According to transition-state theory on ωB97M-V//r2SCAN+rVV10, the reaction O-Si(nPr)(OMe)2* + H2O → O-Si(OH)(OMe)2* + C3H8 (co-reactant's ligand exchange; following O-H* + Si(nPr)(OMe)3 → O-Si(nPr)(OMe)2* + MeOH; the grafted Si is bonded to one O of the surface) on α-cristobalite SiO2(101) with 4.9 Q3 silanols (single Si-OH) per nm² (1.63 nm² simulation cell) (remark: r2SCAN+rVV10 missed its lab check on barriers; a higher saddle may lie on the way) has a log10 of the rate constant in s⁻¹ from the adsorbed state at 300 °C of -8.3 and a log10 of the rate constant in s⁻¹ from the adsorbed state at 400 °C of -5.2.
According to RPBE ΔSCF on r2SCAN+rVV10 geometries, a C atom (in CO; bonded to O, and to Ru of the surface) of the adsorbed product of the step Ni(CO)4 → Ni(CO)3* + CO* on bare Ru(0001) (coverage 0.99 per nm²) (remark: its lab check passed, but had no case like this; the product may have lower forms) has a C 1s binding energy (referenced to the Fermi level, calibrated to one measured line) of 285.42 eV.
According to DFT-HSE06, F on O's site in amorphous InGaZnO4 (cooled at 270 K/ps) (at an O site originally bonded to Ga at 1.87 Å, Zn at 2.03 Å, Zn at 2.05 Å, In at 2.26 Å, Fermi level at the conduction band minimum, against ½F2 and ½O2) (remark: a learned potential made the glass; not checked against measurements; one site in one model; includes a lasting rearrangement of the glass) has an energy of formation for charge state +1 of -0.72 eV and an energy of formation for charge state -1 of 0.30 eV.
At the rev-vdW-DF2 level, the band of the torsion of OH bonded to Hf (mixed with the bend of OH bonded to Hf; 2 modes per cell) at the reacting site after the step Mo(CO)6 → Mo(CO)5* + CO on hydroxylated monoclinic HfO2(-111), with 2.3 terminal OH and 2.3 bridging OH per nm² (1.3 nm² cell) (remark: such values missed their lab check in r2SCAN+rVV10; the product may have lower forms; less sure, as it couples to atoms that were held) shows an ω_harm (intensity-weighted mean) of 564 cm⁻¹.